Calculated properties

Calculations on orthorhombic AgTlSe [Pnma] with HSE06 yield a calculated minimum vertical band gap of 1.248 eV.